Relaxed structures from a DFT study of Pd on Nb's site at the 1/2⟨111⟩ screw dislocation in Nb (Im-3m)

They can include metastable forms and reference structures, such as a clean host or a free molecule. Learned potentials proposed many of the starting structures, and made any amorphous part.

The defect in the dipole's cell (Nb404Pd), relaxed in PBEsol with the first 222 atoms held:
405
Lattice="20.0833 -20.8592 1.4861 20.0833 20.8592 -1.4861 0 0 8.5031" pbc="T T T"
Nb 20.99 17.399 -1.175
Nb 27.617 10.427 -0.593
Nb 15.645 8.146 -0.403
Nb 23.69 12.772 -0.394
Nb 19.699 5.807 -0.261
Nb 19.711 10.424 -0.332
Nb 19.703 15.042 -0.294
Nb 15.62 3.591 -0.241
Nb 6.013 5.881 -0.106
Nb 15.473 -1.025 0.122
Nb 10.142 3.651 0.221
Nb 10.147 8.156 0.206
Nb 4.822 -1.022 0.353
Nb 26.31 12.783 0.428
Nb 14.277 5.873 0.534
Nb 11.457 -8.085 0.644
Nb 11.462 -3.385 0.558
Nb 18.362 8.129 0.621
Nb 22.372 10.425 0.586
Nb 18.365 12.718 0.604
Nb 22.359 15.099 0.624
Nb 8.775 1.329 0.714
Nb 4.669 3.598 0.686
Nb 18.316 3.533 0.764
Nb 7.535 -5.726 0.917
Nb 14.212 1.311 0.86
Nb 8.76 5.883 1.038
Nb 18.024 -5.757 1.225
Nb 3.562 -3.392 1.203
Nb 7.447 -1.036 1.178
Nb 18.022 -15.104 1.255
Nb 22.016 -12.722 1.275
Nb 18.009 -10.43 1.293
Nb 14.088 -3.372 1.294
Nb 12.903 8.155 1.34
Nb 14.072 -8.076 1.438
Nb 25.001 10.426 1.438
Nb 3.401 1.272 1.47
Nb 12.898 3.611 1.486
Nb 17.011 10.423 1.508
Nb 24.991 15.132 1.475
Nb 17.003 5.857 1.586
Nb 21.045 8.102 1.573
Nb 21.047 12.747 1.558
Nb 10.149 -10.432 1.682
Nb 10.148 -5.739 1.67
Nb 10.145 -1.034 1.655
Nb 20.99 17.399 1.659
Nb 16.892 1.268 1.823
Nb 7.389 3.617 1.793
Nb 20.809 -19.681 2.008
Nb 6.207 -3.37 2.03
Nb 16.736 -3.391 2.119
Nb 12.847 -1.041 2.131
Nb 20.678 -15.047 2.173
Nb 20.67 -10.429 2.211
Nb 11.53 5.879 2.225
Nb 27.617 10.427 2.242
Nb 16.691 -12.777 2.273
Nb 24.733 -12.705 2.3
Nb 16.692 -8.084 2.259
Nb 2.158 -1.094 2.29
Nb 12.761 -5.727 2.421
Nb 6.077 1.315 2.434
Nb 15.645 8.146 2.431
Nb 23.69 12.772 2.44
Nb 12.764 -10.432 2.472
Nb 19.711 10.424 2.502
Nb 19.703 15.042 2.541
Nb 11.511 1.324 2.578
Nb 15.62 3.591 2.593
Nb 19.699 5.807 2.573
Nb 8.84 -8.084 2.707
Nb 6.013 5.881 2.729
Nb 8.831 -3.384 2.768
Nb 15.473 -1.025 2.956
Nb 10.147 8.156 3.04
Nb 19.392 -17.403 3.054
Nb 19.336 -8.107 3.14
Nb 10.142 3.651 3.055
Nb 23.371 -14.994 3.162
Nb 19.334 -12.752 3.156
Nb 15.388 -5.726 3.211
Nb 4.822 -1.022 3.187
Nb 15.38 -10.431 3.275
Nb 26.31 12.783 3.262
Nb 27.473 -12.699 3.39
Nb 11.462 -3.385 3.392
Nb 14.277 5.873 3.369
Nb 22.372 10.425 3.42
Nb 18.365 12.718 3.439
Nb 11.457 -8.085 3.478
Nb 8.775 1.329 3.548
Nb 4.669 3.598 3.52
Nb 18.362 8.129 3.456
Nb 22.359 15.099 3.459
Nb 18.316 3.533 3.599
Nb 14.212 1.311 3.694
Nb 7.535 -5.726 3.752
Nb 8.76 5.883 3.872
Nb 22.059 -17.322 4
Nb 3.562 -3.392 4.038
Nb 7.447 -1.036 4.012
Nb 18.022 -15.104 4.089
Nb 22.016 -12.722 4.109
Nb 18.009 -10.43 4.128
Nb 18.024 -5.757 4.059
Nb 14.088 -3.372 4.128
Nb 12.903 8.155 4.175
Nb 14.072 -8.076 4.272
Nb 3.401 1.272 4.305
Nb 12.898 3.611 4.321
Nb 17.011 10.423 4.342
Nb 25.001 10.426 4.272
Nb 24.991 15.132 4.309
Nb 17.003 5.857 4.421
Nb 21.044 8.102 4.407
Nb 21.047 12.747 4.392
Nb 10.149 -10.432 4.517
Nb 10.148 -5.739 4.504
Nb 10.145 -1.034 4.489
Nb 20.99 17.399 4.494
Nb 7.389 3.617 4.627
Nb 16.892 1.268 4.657
Nb 20.809 -19.681 4.843
Nb 6.207 -3.37 4.864
Nb 20.678 -15.047 5.007
Nb 20.67 -10.429 5.046
Nb 16.736 -3.391 4.953
Nb 12.847 -1.041 4.966
Nb 16.691 -12.777 5.107
Nb 24.733 -12.705 5.135
Nb 16.692 -8.084 5.093
Nb 2.158 -1.094 5.124
Nb 11.53 5.879 5.059
Nb 27.617 10.427 5.076
Nb 12.764 -10.432 5.306
Nb 12.761 -5.727 5.255
Nb 6.077 1.315 5.268
Nb 15.645 8.146 5.265
Nb 19.711 10.424 5.336
Nb 23.69 12.772 5.275
Nb 11.511 1.324 5.412
Nb 15.62 3.591 5.428
Nb 19.699 5.807 5.407
Nb 19.703 15.042 5.375
Nb 8.84 -8.084 5.541
Nb 8.831 -3.384 5.602
Nb 6.013 5.881 5.563
Nb 15.473 -1.025 5.79
Nb 19.392 -17.404 5.888
Nb 10.142 3.651 5.89
Nb 10.147 8.156 5.874
Nb 23.371 -14.994 5.996
Nb 19.334 -12.752 5.99
Nb 19.336 -8.107 5.975
Nb 15.388 -5.726 6.045
Nb 4.822 -1.022 6.022
Nb 15.38 -10.431 6.11
Nb 26.31 12.783 6.096
Nb 27.473 -12.699 6.225
Nb 11.462 -3.385 6.226
Nb 14.277 5.873 6.203
Nb 11.457 -8.085 6.313
Nb 18.362 8.129 6.29
Nb 22.372 10.425 6.254
Nb 18.365 12.718 6.273
Nb 22.359 15.099 6.293
Nb 8.775 1.329 6.382
Nb 18.316 3.533 6.433
Nb 4.669 3.598 6.355
Nb 14.212 1.311 6.529
Nb 7.535 -5.726 6.586
Nb 8.76 5.883 6.706
Nb 22.059 -17.322 6.834
Nb 7.447 -1.036 6.847
Nb 18.022 -15.104 6.923
Nb 22.016 -12.722 6.943
Nb 18.024 -5.757 6.894
Nb 3.562 -3.392 6.872
Nb 18.009 -10.43 6.962
Nb 14.088 -3.372 6.962
Nb 12.903 8.155 7.009
Nb 14.072 -8.075 7.106
Nb 3.401 1.272 7.139
Nb 25.001 10.426 7.107
Nb 24.991 15.132 7.143
Nb 12.898 3.611 7.155
Nb 21.045 8.102 7.242
Nb 17.011 10.423 7.177
Nb 21.047 12.747 7.226
Nb 10.148 -5.739 7.339
Nb 10.145 -1.034 7.324
Nb 17.003 5.857 7.255
Nb 10.149 -10.432 7.351
Nb 16.892 1.268 7.491
Nb 7.389 3.617 7.461
Nb 20.809 -19.681 7.677
Nb 6.207 -3.37 7.699
Nb 20.678 -15.047 7.841
Nb 16.736 -3.391 7.787
Nb 12.847 -1.041 7.8
Nb 16.691 -12.777 7.942
Nb 20.67 -10.429 7.88
Nb 16.692 -8.084 7.927
Nb 11.53 5.879 7.894
Nb 24.733 -12.705 7.969
Nb 2.158 -1.094 7.958
Nb 12.764 -10.432 8.14
Nb 12.761 -5.727 8.089
Nb 6.077 1.315 8.103
Nb 11.511 1.324 8.247
Nb 8.84 -8.084 8.375
Nb 8.831 -3.384 8.437
Nb 19.392 -17.403 8.723
Nb 23.371 -14.994 8.831
Nb 19.334 -12.752 8.824
Nb 19.336 -8.107 8.809
Nb 15.38 -10.431 8.944
Nb 15.388 -5.726 8.88
Nb 27.473 -12.699 9.059
Nb 22.059 -17.322 9.669
Nb 11.527 10.423 -0.652
Nb 23.688 8.082 -0.381
Nb 15.651 12.703 -0.422
Nb 34.163 3.352 -0.154
Nb 19.576 1.174 -0.071
Nb 19.569 19.678 -0.127
Nb 30.186 0.999 0.237
Nb 30.237 5.724 0.21
Nb 27.501 -3.603 0.401
Nb 36.971 -1.274 0.409
Nb 26.31 8.073 0.44
Nb 14.279 10.426 0.452
Nb 26.28 3.389 0.58
Nb 32.892 1.025 0.705
Nb 36.814 3.381 0.675
Nb 22.355 5.755 0.65
Nb 18.32 17.322 0.713
Nb 31.628 -5.896 0.841
Nb 22.255 1.084 0.853
Nb 26.195 -1.309 1.024
Nb 18.145 -1.096 1.014
Nb 32.846 5.716 0.957
Nb 22.083 -3.534 1.113
Nb 35.703 -3.593 1.192
Nb 31.585 -1.351 1.166
Nb 28.927 8.077 1.234
Nb 22.02 -8.133 1.26
Nb 28.914 3.367 1.309
Nb 12.911 12.691 1.33
Nb 14.072 -12.791 1.449
Nb 26.102 -10.428 1.431
Nb 26.111 -5.887 1.359
Nb 35.547 1.013 1.527
Nb 24.991 5.724 1.499
Nb 17.008 14.996 1.551
Nb 30.234 -8.166 1.679
Nb 30.273 -3.705 1.711
Nb 24.923 1.021 1.741
Nb 20.989 3.45 1.701
Nb 20.823 -1.185 1.94
Nb 31.547 3.377 1.948
Nb 34.369 -5.883 1.986
Nb 31.543 8.076 2.005
Nb 20.689 -5.81 2.14
Nb 24.79 -3.595 2.115
Nb 28.879 -1.352 2.109
Nb 11.529 10.42 2.182
Nb 24.738 -8.146 2.287
Nb 34.294 -1.316 2.287
Nb 27.623 5.726 2.288
Nb 38.219 1.09 2.426
Nb 15.654 12.699 2.412
Nb 28.853 -10.432 2.536
Nb 28.855 -5.892 2.503
Nb 27.544 1.033 2.533
Nb 23.688 8.083 2.452
Nb 23.637 3.392 2.587
Nb 34.166 3.356 2.678
Nb 19.571 19.677 2.707
Nb 19.572 1.175 2.763
Nb 32.988 -3.621 2.927
Nb 23.497 -1.273 2.891
Nb 19.399 -3.458 3.004
Nb 30.236 5.728 3.042
Nb 23.384 -5.853 3.129
Nb 30.212 1.008 3.067
Nb 15.388 -15.143 3.237
Nb 23.37 -10.425 3.208
Nb 27.5 -3.608 3.235
Nb 36.977 -1.273 3.244
Nb 26.31 8.076 3.275
Nb 14.281 10.422 3.288
Nb 27.483 -8.157 3.383
Nb 26.282 3.384 3.403
Nb 32.92 1.025 3.534
Nb 36.817 3.384 3.51
Nb 22.352 5.757 3.486
Nb 18.319 17.32 3.55
Nb 31.629 -5.903 3.691
Nb 22.249 1.088 3.688
Nb 26.187 -1.307 3.85
Nb 18.142 -1.095 3.848
Nb 32.848 5.717 3.794
Nb 22.078 -3.536 3.949
Nb 35.705 -3.597 4.028
Nb 31.575 -1.338 3.998
Nb 22.02 -8.13 4.096
Nb 28.917 3.381 4.148
Nb 28.928 8.075 4.068
Nb 26.109 -5.877 4.182
Nb 12.909 12.694 4.159
Nb 14.073 -12.79 4.284
Nb 26.102 -10.426 4.268
Nb 24.99 5.728 4.328
Nb 35.547 1.014 4.364
Nb 17.008 14.993 4.386
Nb 30.236 -8.169 4.513
Nb 30.237 -3.643 4.537
Nb 20.986 3.45 4.537
Nb 24.905 1.029 4.576
Nb 34.372 -5.883 4.821
Nb 20.818 -1.185 4.775
Nb 31.548 3.372 4.772
Nb 31.544 8.076 4.841
Nb 20.688 -5.807 4.975
Nb 24.779 -3.576 4.961
Nb 28.854 -1.309 5.008
Nb 11.528 10.422 5.017
Nb 24.741 -8.142 5.123
Nb 34.297 -1.319 5.11
Nb 27.621 5.723 5.124
Nb 15.651 12.701 5.247
Nb 28.859 -5.873 5.338
Nb 38.219 1.089 5.261
Nb 23.69 8.079 5.287
Nb 28.855 -10.429 5.372
Nb 27.51 1.095 5.358
Nb 23.64 3.39 5.422
Nb 34.165 3.355 5.516
Nb 19.569 19.677 5.543
Nb 19.571 1.174 5.599
Nb 23.492 -1.263 5.714
Nb 32.975 -3.617 5.766
Nb 19.396 -3.457 5.841
Nb 30.209 1.025 5.897
Nb 30.238 5.724 5.878
Nb 23.372 -10.422 6.042
Nb 23.391 -5.851 5.964
Nb 15.389 -15.143 6.071
Nb 27.503 -3.603 6.061
Nb 36.972 -1.274 6.082
Nb 26.313 8.073 6.11
Nb 14.281 10.421 6.12
Nb 27.481 -8.148 6.219
Nb 26.287 3.381 6.252
Nb 36.813 3.383 6.345
Nb 22.354 5.753 6.32
Nb 32.907 1.001 6.364
Nb 18.318 17.32 6.384
Nb 31.632 -5.908 6.512
Nb 22.247 1.085 6.526
Nb 32.846 5.714 6.629
Nb 26.198 -1.307 6.685
Nb 18.142 -1.095 6.683
Nb 22.078 -3.533 6.781
Nb 31.55 -1.354 6.829
Nb 22.022 -8.129 6.93
Nb 35.702 -3.594 6.859
Nb 28.928 8.078 6.902
Nb 26.121 -5.854 7.029
Nb 28.92 3.371 6.995
Nb 12.91 12.692 7
Nb 14.072 -12.792 7.118
Nb 26.103 -10.423 7.1
Nb 35.542 1.013 7.198
Nb 24.991 5.724 7.162
Nb 17.009 14.995 7.22
Nb 30.235 -8.165 7.35
Nb 30.245 -3.657 7.369
Nb 24.931 1.024 7.415
Nb 20.987 3.45 7.371
Nb 20.822 -1.187 7.614
Nb 31.539 3.353 7.619
Nb 34.371 -5.884 7.654
Nb 31.542 8.076 7.673
Nb 20.688 -5.809 7.809
Nb 24.787 -3.582 7.79
Pd 28.83 -1.357 7.811
Nb 34.272 -1.316 7.943
Nb 24.739 -8.143 7.952
Nb 27.623 5.727 7.959
Nb 38.216 1.088 8.095
Nb 28.854 -10.43 8.205
Nb 28.865 -5.866 8.168
Nb 27.542 1.042 8.203
Nb 23.642 3.388 8.254
Nb 23.521 -1.272 8.547
Nb 32.98 -3.614 8.583
Nb 19.401 -3.459 8.674
Nb 23.387 -5.856 8.799
Nb 15.387 -15.145 8.905
Nb 23.37 -10.426 8.876
Nb 27.479 -8.158 9.047

The defect in the dipole's cell (Nb404Pd), relaxed in PBEsol with the first 222 atoms held:
405
Lattice="20.0833 -20.8592 1.4861 20.0833 20.8592 -1.4861 0 0 8.5031" pbc="T T T"
Nb 20.99 17.399 -1.175
Nb 11.526 10.426 -0.655
Nb 15.645 8.146 -0.403
Nb 15.648 12.7 -0.422
Nb 23.69 12.772 -0.394
Nb 19.711 10.424 -0.332
Nb 19.703 15.042 -0.294
Nb 15.62 3.591 -0.241
Nb 6.013 5.881 -0.106
Nb 19.572 19.676 -0.13
Nb 15.473 -1.025 0.122
Nb 10.142 3.651 0.221
Nb 10.147 8.156 0.206
Nb 4.822 -1.022 0.353
Nb 26.31 12.783 0.428
Nb 14.277 5.873 0.534
Nb 14.278 10.423 0.451
Nb 11.457 -8.085 0.644
Nb 11.462 -3.385 0.558
Nb 18.362 8.129 0.621
Nb 18.365 12.718 0.604
Nb 22.359 15.099 0.624
Nb 8.775 1.329 0.714
Nb 4.669 3.598 0.686
Nb 18.322 17.317 0.713
Nb 7.535 -5.726 0.917
Nb 14.212 1.311 0.86
Nb 8.76 5.883 1.038
Nb 18.024 -5.757 1.225
Nb 3.562 -3.392 1.203
Nb 7.447 -1.036 1.178
Nb 18.022 -15.104 1.255
Nb 22.016 -12.722 1.275
Nb 18.009 -10.43 1.293
Nb 14.088 -3.372 1.294
Nb 12.903 8.155 1.34
Nb 26.103 -10.428 1.428
Nb 14.072 -8.076 1.438
Nb 3.401 1.272 1.47
Nb 12.898 3.611 1.486
Nb 17.011 10.423 1.508
Nb 24.991 15.132 1.475
Nb 17.003 5.857 1.586
Nb 21.047 12.747 1.558
Nb 17.01 14.989 1.551
Nb 10.148 -5.739 1.67
Nb 10.145 -1.034 1.655
Nb 20.99 17.399 1.659
Nb 7.389 3.617 1.793
Nb 20.809 -19.681 2.008
Nb 6.207 -3.37 2.03
Nb 16.736 -3.391 2.119
Nb 12.847 -1.041 2.131
Nb 20.678 -15.047 2.173
Nb 20.67 -10.429 2.211
Nb 11.53 5.879 2.225
Nb 11.526 10.426 2.18
Nb 16.691 -12.777 2.273
Nb 24.733 -12.705 2.3
Nb 16.692 -8.084 2.259
Nb 2.158 -1.094 2.29
Nb 12.761 -5.727 2.421
Nb 6.077 1.315 2.434
Nb 15.645 8.146 2.431
Nb 15.648 12.7 2.413
Nb 23.69 12.772 2.44
Nb 28.855 -10.43 2.534
Nb 19.711 10.424 2.502
Nb 19.703 15.042 2.541
Nb 11.511 1.324 2.578
Nb 15.62 3.591 2.593
Nb 8.84 -8.084 2.707
Nb 6.013 5.881 2.729
Nb 19.572 19.676 2.705
Nb 8.831 -3.384 2.768
Nb 15.473 -1.025 2.956
Nb 10.147 8.156 3.04
Nb 19.392 -17.403 3.054
Nb 19.336 -8.107 3.14
Nb 10.142 3.651 3.055
Nb 23.371 -14.994 3.162
Nb 19.334 -12.752 3.156
Nb 23.37 -10.428 3.205
Nb 15.388 -5.726 3.211
Nb 4.822 -1.022 3.187
Nb 15.38 -10.431 3.275
Nb 14.278 10.423 3.285
Nb 26.31 12.783 3.262
Nb 27.473 -12.699 3.39
Nb 11.462 -3.385 3.392
Nb 14.277 5.873 3.369
Nb 18.365 12.718 3.439
Nb 11.457 -8.085 3.478
Nb 8.775 1.329 3.548
Nb 4.669 3.598 3.52
Nb 18.362 8.129 3.456
Nb 22.359 15.099 3.459
Nb 18.322 17.317 3.547
Nb 14.212 1.311 3.694
Nb 7.535 -5.726 3.752
Nb 8.76 5.883 3.872
Nb 22.059 -17.322 4
Nb 3.562 -3.392 4.038
Nb 7.447 -1.036 4.012
Nb 18.022 -15.104 4.089
Nb 22.016 -12.722 4.109
Nb 18.009 -10.43 4.128
Nb 18.024 -5.757 4.059
Nb 14.088 -3.372 4.128
Nb 12.903 8.155 4.175
Nb 26.103 -10.428 4.262
Nb 14.072 -8.076 4.272
Nb 3.401 1.272 4.305
Nb 12.898 3.611 4.321
Nb 17.011 10.423 4.342
Nb 24.991 15.132 4.309
Nb 17.003 5.857 4.421
Nb 21.047 12.747 4.392
Nb 17.01 14.989 4.386
Nb 10.148 -5.739 4.504
Nb 10.145 -1.034 4.489
Nb 20.99 17.399 4.494
Nb 7.389 3.617 4.627
Nb 20.809 -19.681 4.843
Nb 6.207 -3.37 4.864
Nb 20.678 -15.047 5.007
Nb 20.67 -10.429 5.046
Nb 16.736 -3.391 4.953
Nb 12.847 -1.041 4.966
Nb 11.526 10.426 5.014
Nb 16.691 -12.777 5.107
Nb 24.733 -12.705 5.135
Nb 16.692 -8.084 5.093
Nb 2.158 -1.094 5.124
Nb 11.53 5.879 5.059
Nb 15.648 12.7 5.247
Nb 12.761 -5.727 5.255
Nb 6.077 1.315 5.268
Nb 15.645 8.146 5.265
Nb 19.711 10.424 5.336
Nb 23.69 12.772 5.275
Nb 28.855 -10.43 5.368
Nb 11.511 1.324 5.412
Nb 15.62 3.591 5.428
Nb 19.703 15.042 5.375
Nb 8.84 -8.084 5.541
Nb 19.572 19.676 5.539
Nb 8.831 -3.384 5.602
Nb 6.013 5.881 5.563
Nb 15.473 -1.025 5.79
Nb 19.392 -17.404 5.888
Nb 10.142 3.651 5.89
Nb 10.147 8.156 5.874
Nb 23.371 -14.994 5.996
Nb 19.334 -12.752 5.99
Nb 23.37 -10.427 6.039
Nb 19.336 -8.107 5.975
Nb 15.388 -5.726 6.045
Nb 4.822 -1.022 6.022
Nb 15.38 -10.431 6.11
Nb 14.278 10.423 6.12
Nb 26.31 12.783 6.096
Nb 27.473 -12.699 6.225
Nb 11.462 -3.385 6.226
Nb 14.277 5.873 6.203
Nb 11.457 -8.085 6.313
Nb 18.362 8.129 6.29
Nb 18.365 12.718 6.273
Nb 22.359 15.099 6.293
Nb 8.775 1.329 6.382
Nb 4.669 3.598 6.355
Nb 18.322 17.317 6.382
Nb 14.212 1.311 6.529
Nb 7.535 -5.726 6.586
Nb 8.76 5.883 6.706
Nb 22.059 -17.322 6.834
Nb 7.447 -1.036 6.847
Nb 18.022 -15.104 6.923
Nb 22.016 -12.722 6.943
Nb 18.024 -5.757 6.894
Nb 3.562 -3.392 6.872
Nb 18.009 -10.43 6.962
Nb 14.088 -3.372 6.962
Nb 12.903 8.155 7.009
Nb 26.103 -10.428 7.097
Nb 14.072 -8.075 7.106
Nb 3.401 1.272 7.139
Nb 24.991 15.132 7.143
Nb 12.898 3.611 7.155
Nb 17.011 10.423 7.177
Nb 21.047 12.747 7.226
Nb 17.01 14.989 7.22
Nb 10.148 -5.739 7.339
Nb 10.145 -1.034 7.324
Nb 17.003 5.857 7.255
Nb 7.389 3.617 7.461
Nb 20.809 -19.681 7.677
Nb 6.207 -3.37 7.699
Nb 20.678 -15.047 7.841
Nb 16.736 -3.391 7.787
Nb 12.847 -1.041 7.8
Nb 16.691 -12.777 7.942
Nb 20.67 -10.429 7.88
Nb 16.692 -8.084 7.927
Nb 11.53 5.879 7.894
Nb 24.733 -12.705 7.969
Nb 2.158 -1.094 7.958
Nb 12.761 -5.727 8.089
Nb 6.077 1.315 8.103
Nb 28.855 -10.43 8.202
Nb 11.511 1.324 8.247
Nb 8.84 -8.084 8.375
Nb 8.831 -3.384 8.437
Nb 19.392 -17.403 8.723
Nb 23.371 -14.994 8.831
Nb 19.334 -12.752 8.824
Nb 19.336 -8.107 8.809
Nb 15.38 -10.431 8.944
Nb 23.37 -10.427 8.874
Nb 15.388 -5.726 8.88
Nb 27.473 -12.699 9.059
Nb 22.059 -17.322 9.669
Nb 27.619 10.423 -0.592
Nb 23.689 8.084 -0.386
Nb 19.695 5.809 -0.263
Nb 34.165 3.361 -0.159
Nb 19.565 1.175 -0.064
Nb 30.202 1.02 0.127
Nb 30.21 5.699 0.198
Nb 27.49 -3.581 0.418
Nb 36.979 -1.274 0.408
Nb 26.31 8.071 0.444
Nb 26.253 3.412 0.593
Nb 22.372 10.427 0.587
Nb 32.926 1.025 0.69
Nb 36.818 3.389 0.673
Nb 22.349 5.756 0.651
Nb 31.619 -5.889 0.85
Nb 18.314 3.532 0.762
Nb 22.246 1.09 0.85
Nb 26.197 -1.273 1.04
Nb 18.139 -1.098 1.015
Nb 32.83 5.704 0.955
Nb 22.076 -3.531 1.116
Nb 35.716 -3.603 1.193
Nb 31.611 -1.313 1.168
Nb 28.925 8.064 1.233
Nb 22.023 -8.131 1.261
Nb 26.107 -5.859 1.349
Nb 28.885 3.347 1.301
Nb 12.906 12.695 1.324
Nb 14.066 -12.796 1.447
Nb 25.004 10.427 1.438
Nb 35.554 1.02 1.521
Nb 24.978 5.74 1.512
Nb 21.043 8.105 1.572
Nb 10.149 -10.439 1.679
Nb 30.23 -8.161 1.676
Nb 30.253 -3.665 1.669
Nb 20.983 3.453 1.7
Nb 24.899 1.043 1.752
Nb 16.892 1.265 1.822
Nb 20.818 -1.183 1.941
Nb 31.522 3.356 1.917
Nb 34.369 -5.886 1.986
Nb 31.537 8.066 2.002
Nb 20.688 -5.812 2.143
Nb 24.77 -3.58 2.135
Nb 27.619 10.424 2.243
Nb 24.739 -8.144 2.286
Nb 28.923 -1.405 2.264
Nb 34.31 -1.322 2.279
Nb 27.611 5.701 2.287
Nb 38.224 1.09 2.422
Nb 12.762 -10.439 2.469
Nb 28.849 -5.881 2.5
Nb 27.555 1.004 2.54
Nb 23.69 8.079 2.455
Nb 23.646 3.387 2.592
Nb 19.697 5.808 2.572
Nb 34.171 3.36 2.674
Nb 19.571 1.174 2.764
Nb 33 -3.626 2.923
Nb 23.51 -1.256 2.882
Nb 19.402 -3.46 3.006
Nb 30.25 1.011 2.964
Nb 30.226 5.722 3.039
Nb 23.385 -5.851 3.131
Nb 15.383 -15.142 3.235
Nb 36.986 -1.275 3.241
Nb 27.485 -3.608 3.258
Nb 26.313 8.072 3.279
Nb 27.476 -8.156 3.377
Nb 26.292 3.35 3.415
Nb 22.372 10.428 3.42
Nb 32.935 1.021 3.522
Nb 36.822 3.39 3.507
Nb 22.352 5.752 3.49
Nb 18.313 3.532 3.595
Nb 31.623 -5.893 3.686
Nb 22.234 1.088 3.693
Nb 18.139 -1.097 3.848
Nb 32.835 5.706 3.788
Nb 22.078 -3.526 3.949
Nb 26.189 -1.288 3.882
Nb 35.715 -3.604 4.028
Nb 31.632 -1.344 4.012
Nb 22.022 -8.131 4.096
Nb 28.906 3.353 4.127
Nb 28.922 8.065 4.068
Nb 26.111 -5.86 4.187
Nb 12.907 12.694 4.16
Nb 14.067 -12.795 4.281
Nb 24.989 5.73 4.334
Nb 25.004 10.426 4.274
Nb 35.564 1.019 4.352
Nb 21.043 8.105 4.408
Nb 10.15 -10.439 4.514
Nb 30.232 -8.163 4.511
Nb 30.25 -3.653 4.509
Nb 20.983 3.456 4.531
Nb 24.926 1.033 4.592
Nb 16.889 1.267 4.655
Nb 34.371 -5.891 4.822
Nb 20.812 -1.188 4.772
Nb 31.544 3.376 4.754
Nb 31.537 8.07 4.837
Nb 20.689 -5.81 4.977
Nb 24.77 -3.579 4.959
Nb 24.739 -8.143 5.123
Nb 28.899 -1.338 5.081
Nb 34.312 -1.325 5.116
Nb 27.616 5.7 5.131
Nb 27.622 10.421 5.077
Nb 12.764 -10.436 5.303
Nb 28.852 -5.879 5.334
Nb 38.222 1.09 5.258
Nb 23.69 8.08 5.289
Nb 27.575 1.035 5.448
Nb 23.646 3.386 5.424
Nb 19.696 5.808 5.405
Nb 34.172 3.364 5.508
Nb 19.57 1.175 5.598
Nb 23.506 -1.252 5.726
Nb 32.999 -3.627 5.761
Nb 19.399 -3.459 5.84
Nb 30.325 1.023 5.779
Nb 30.227 5.724 5.863
Nb 23.389 -5.848 5.967
Nb 15.386 -15.139 6.07
Nb 27.491 -3.579 6.093
Nb 36.98 -1.276 6.077
Nb 26.31 8.066 6.112
Nb 27.477 -8.151 6.212
Nb 26.272 3.368 6.254
Nb 36.819 3.392 6.343
Nb 22.353 5.755 6.322
Nb 22.374 10.425 6.254
Nb 32.947 1.024 6.36
Nb 18.313 3.532 6.431
Nb 31.617 -5.884 6.517
Nb 22.218 1.093 6.513
Nb 32.834 5.71 6.627
Nb 26.183 -1.261 6.708
Nb 18.14 -1.096 6.684
Nb 22.081 -3.53 6.784
Nb 22.024 -8.128 6.93
Nb 35.715 -3.605 6.864
Nb 31.597 -1.342 6.858
Nb 28.924 8.067 6.901
Nb 26.111 -5.852 7.022
Nb 28.899 3.341 6.968
Nb 12.907 12.693 6.992
Nb 14.068 -12.794 7.118
Nb 25.005 10.428 7.107
Nb 35.56 1.021 7.188
Nb 24.992 5.716 7.177
Nb 21.043 8.104 7.241
Nb 10.152 -10.437 7.349
Nb 30.231 -8.159 7.345
Nb 30.241 -3.645 7.339
Nb 24.846 1.04 7.412
Nb 20.978 3.457 7.369
Nb 16.89 1.266 7.488
Nb 20.81 -1.186 7.607
Nb 31.525 3.36 7.591
Nb 34.367 -5.887 7.655
Nb 31.534 8.066 7.675
Nb 20.689 -5.809 7.812
Nb 24.782 -3.55 7.8
Nb 28.865 -1.291 7.916
Nb 24.74 -8.141 7.956
Nb 34.303 -1.321 7.951
Nb 27.608 5.708 7.962
Nb 12.764 -10.437 8.138
Nb 38.224 1.09 8.092
Nb 28.849 -5.873 8.167
Pd 27.425 1.106 8.248
Nb 23.639 3.392 8.259
Nb 32.994 -3.62 8.592
Nb 23.498 -1.25 8.555
Nb 19.399 -3.459 8.675
Nb 23.387 -5.847 8.797
Nb 15.385 -15.138 8.906
Nb 27.476 -8.154 9.044
